- monoclinic ZrO2, Zn on the Zr site, charge -1, spin 1/2, about C1 symmetry, nucleus: Zr with 7 O at 2.02 to 2.33 Å, 4.67 Å from the atom with the most spin: PBEsol on HSE06 geometries (remark: this charge is never the stable one; the isotropic part is numerically unsure by about 3 MHz; the isotropic part lacks core polarization) isotropic hyperfine parameter a for zirconium-91 -9.76 MHz
- hafnium zirconium oxide (HfZrO4) (space group Pc, monoclinic), F-Sc pair (F_O–Sc_Hf), polar orthorhombic phase, Hf and Zr in alternate (001) planes, charge +1, spin 1/2, on the O site with 2 Hf and 1 Zr at a mean 2.11 Å, about C1 symmetry, nucleus: Zr with 7 O at 2.09 to 2.24 Å, 2.16 Å from the atom with the most spin: DD-PBE0 on HSE06 geometries (remark: a lower, rearranged state exists; the isotropic part is numerically unsure by about 3 MHz; the isotropic part lacks core polarization) isotropic hyperfine parameter a for zirconium-91 11.9 MHz